Computed values

TaV3C in Pnma, No. 62, (105) surface plane / r2SCAN / E_vac − EF: 4.40 eV
Ac2SnTe in I41/amd, No. 141, (105) surface plane / r2SCAN+rVV10 / E_vac − EF: 3.26 eV
BaAg4Ga2 in Cmmm, (150) surface / r2SCAN / E_vac − EF: 3.52 eV
C14 zirconium dialuminide in P63/mmc, No. 194, (11-22) surface plane / r2SCAN / E_vac − EF: 4.05 eV
Pd4GeSb in Pnma, No. 62, (013) surface plane / RPBE / E_vac − EF: 4.40 eV
YHf3O in Pm-3m, No. 221, (221) surface plane / r2SCAN / E_vac − EF: 3.47 eV
TiTe3 (titanium tritelluride) in P21/m, No. 11, (101) surface plane / r2SCAN+D4 / E_vac − EF: 4.59 eV
Hf2Cu2In in P42/mnm, No. 136, (112) surface plane / r2SCAN / E_vac − EF: 4.05 eV
SrNiSn3 in I4mm, No. 107, (100) surface plane, no spin / r2SCAN / E_vac − EF: 3.81 eV
Pd3B in Pnma, No. 62, (010) surface plane / r2SCAN / E_vac − EF: 4.30 eV
Th5C4F in C2/m, No. 12, (101) surface plane / r2SCAN / E_vac − EF: 2.27 eV
TaPt3 in P21/m, No. 11, (12-2) surface plane / r2SCAN / E_vac − EF: 5.08 eV
Sc4BiS2 in Cmcm, (110) surface / r2SCAN / E_vac − EF: 3.49 eV
Ti2Rh3Cu in P4/mmm, No. 123, (111) surface plane / r2SCAN / E_vac − EF: 4.43 eV
EuInN in P4/nmm, No. 129, (111) surface plane / r2SCAN / E_vac − EF: 3.50 eV
VCrIr2 in P4/mmm, No. 123, (111) surface plane / r2SCAN / E_vac − EF: 4.77 eV
MgCd in Pmma, (001) surface / r2SCAN / E_vac − EF: 3.95 eV
Fe2Co2Ge in R-3m, (11-20) surface / r2SCAN / E_vac − EF: 4.72 eV
TmPt2Si in Pnma, No. 62, (100) surface plane / r2SCAN / E_vac − EF: 3.00 eV
La2MgAl3 in R-3m, (10-17) surface / r2SCAN+rVV10 / E_vac − EF: 3.28 eV
Ti2Ga2Al in P4/m, No. 83, (210) surface plane / r2SCAN / E_vac − EF: 4.33 eV
ScZr2Sb in P42/mmc, No. 131, (201) surface plane / r2SCAN / E_vac − EF: 3.64 eV
HoFeI in R-3m, No. 166, (0001) surface plane / r2SCAN+rVV10 / E_vac − EF: 4.68 eV
ScZr2Bi in Cmcm, No. 63, (010) surface plane / PBEsol / E_vac − EF: 3.11 eV
LaCuI in C2/m, No. 12, (001) surface plane / r2SCAN+rVV10 / E_vac − EF: 4.38 eV
Ni5InAl2 in I4/mmm, No. 139, (114) surface plane, no spin / r2SCAN / E_vac − EF: 4.76 eV
SnSb2Te3 in P-3m1, (0001) surface / r2SCAN+rVV10 / E_vac − EF: 4.97 eV
CaAcIn in P63/mmc, No. 194, (0001) surface plane / PBEsol / E_vac − EF: 2.74 eV
Hf4RuCu in P4/mmm, No. 123, (102) surface plane / r2SCAN / E_vac − EF: 4.10 eV
GdMo5O8 in P21/c, No. 14, (010) surface plane / r2SCAN / E_vac − EF: 5.05 eV
MgCoAl2 in Cmcm, No. 63, (130) surface plane, no spin / r2SCAN / E_vac − EF: 3.61 eV
Ho5Tl2Ga in I4/mcm, No. 140, (112) surface plane / r2SCAN / E_vac − EF: 3.56 eV